At the GGA-PBEsol level, a Ge-for-P substitution (next to 3 Ba and 6 Li) in LiBaP (space group P31m, trigonal) (site fraction 1/9) shows a total magnetization of the cell of 0.926 μ_B and a maximum atom-resolved spin moment of 0.200 μ_B.
At the GGA-PBEsol level, the (001) rock-salt scandium mononitride surface (18.0 Å thick film) shows a surface energy of 1.35 J m-2.
According to GGA-PBEsol, a neutral Si-on-Sn antisite (site 2 of 2) in SnSi5 (space group Fmm2) (36-atom cell) (remark: doubtful) has a calculated occupied-unoccupied gap of 0.106 eV.
At the LDA level, AlGa3P4 (space group P-43m, cubic) shows a calculated electronic band gap of 1.47 eV.
According to PBE+D3(BJ), GaIn2P2As (space group Cm) has an electron effective mass of 0.04 m_0.
According to revPBE, an Al-for-Be substitution (4-fold site) in CaBe2Ge2 (space group Cmme, orthorhombic) (site fraction 1/12) has a density of states within about 0.4 eV of the Fermi energy of 0.135 states/eV per atom.
At the GGA-PBE level, a Cl-for-F substitution in Sc2H3F3 (space group R32, rhombohedral) (site fraction 1/12) shows a length of lattice vector a of 5.536 Å, a c-axis lattice parameter of 13.93 Å, an average of the 2 shortest interatomic distances from the doping site of 2.486 Å and a lattice volume change on a per-atom basis of -1.665 %.
At the GGA-PBE level, Al7InN4P4 (space group Cm, monoclinic) shows an avg. distance from In to its 2 NNs of 2.191 Å and an avg. distance from Al to its 2 NNs of 1.971 Å.